DFT results

At the PBEsol level, MnGaSn in I4mm (remark: not the ground state) shows a lowest ω_opt(Γ) (< 0 if imaginary) of 120.5 cm^-1.

Experimentally, HfSiO4 (phase not stated) has an electronic permittivity of 3.8. At the r²SCAN level, scheelite-type hafnium orthosilicate in I41/a, no. 88 shows a lowest ω_opt(Γ) (< 0 if imaginary) of 151.1 cm^-1, a one-third of the trace of the high-frequency dielectric tensor of 4.024, a n_avg (long-wavelength limit, mean over directions) of 2.006 and a birefringence n∥ − n⊥ relative to the optic axis of -0.013.